r²SCAN predicts that Dy2Ge2Ru (space group C2/m) has a formation enthalpy of -0.89 eV per atom.
r²SCAN predicts that Mg3PtAl3Ge2 (space group P-62m) has a magnetization M of 0.00 μB/atom.
r²SCAN gives CHf4In2N (space group P-3m1) a bulk modulus of 146 GPa.
r²SCAN gives Pd6Si (space group Cmcm) a magnetization M of 0.00 μB/atom.